First-principles data

When Ti6O (P-31m, no. 162) (r2SCAN-relaxed structure) is calculated with DFT-PBEsol, the Sharvin conductance per unit area through the (0001) plane is 0.479 ×10¹⁵ S/m², the Sharvin conductance per unit area through the (10-10) plane is 0.307 ×10¹⁵ S/m², the Sharvin conductance per unit area through the (11-20) plane is 0.310 ×10¹⁵ S/m² and the Sharvin conductance per unit area through the (10-11) plane is 0.435 ×10¹⁵ S/m².